DFT results

Ti5Ru4Ag [P4/mmm] was studied in r2SCAN, where its colour CIELAB (L*) equals 80, its colour CIELAB (a*) equals 1, its colour CIELAB (b*) equals -1 and its colour CIELAB (C*) equals 2. Ti5Sn [P-62m] was studied in r2SCAN, where its mean Bader basin volume (Ti) equals 15.9 Å³ and its mean Bader basin volume (Sn) equals 27.4 Å³.